Simulation summary

Ta2AsP (space group Imm2), -3% biaxial strain in the (001) plane
functional: vdW-DF-C09
N(E) within ~0.2 eV of EF: 0.131 states/eV per atom
strain energy Es: 34.83 meV per atom
average in-plane stress (tensile positive): -11.48 GPa

Ag3PS3 (space group R3c)
functional: PET-OMat-S (machine-learned potential)
volume per atom: 22.1 Å^3/atom

α-Sn (space group Fd-3m)
functional: LDA
bulk modulus K: 46 GPa
observed: bulk modulus 42.5 GPa (semiconducting form)

CsTe2Se6 (space group R-3m)
functional: MACE-MPA-0 (machine-learned potential)
shear modulus (VRH average): 3.93 GPa
polycrystalline Young's modulus (Hill): 11.02 GPa
C11: 21.31 GPa
C12: 11.96 GPa
C13: 17.38 GPa
C33: 45.44 GPa